First-principles data

ZrFe₆SiGe₅ (space group P6̄m2) | DFT-PBEsol | crystallographic density Dx: 8.081 g/cm³ | average nearest-neighbor distance: 2.457 Å | unit-cell parameter a: 4.952 Å | cell parameter along the c axis: 7.912 Å | average bond length from Ge to its 6 closest atoms: 2.501 Å | average bond length from Si to its 6 closest atoms: 2.409 Å
calcite-type zinc(II) carbonate | DFT-PBEsol | static dielectric constant ε0: 10.0; vs measured: static permittivity 9.5 (smithsonite)
GeSi₂N₄ (space group P2₁/m) | CHGNet 0.3.0 (machine-learned potential) | atomic volume: 11.3 A^3/atom
ordered Mg₀.₅Zn₀.₅Se (space group R3̄m), neutral magnesium self-interstitial, supercell of 28 atoms | DFT-PBE | theoretical max. energy gap near EF: 0.406 eV
ZrSiO₄ (zirconium orthosilicate) (space group I4̄m2) | DFT-PBEsol | static dielectric constant ε0: 4.2; vs measured: ZrSiO4 (tetragonal, I41/amd): static permittivity 12
(0001) Sr₃CrN₃ surface (space group P6₃/m), slab thickness = 7.9 Å | DFT-PBE (remark: doubtful) | surface energy γ: 0.64 J m⁻²
BaPd2BiAs (space group P4mm) | SevenNet-0 (machine-learned potential) (remark: doubtful: it relaxed to a cell whose proportions differ from the given one's by over 8%) | atomic volume: 26.2 A^3/atom
ordered Na₂Zn₀.₅Cd₀.₅S₂ (space group I222) | MACE-MPA-0 (machine-learned potential) | formation energy from the elements: -0.94 eV/atom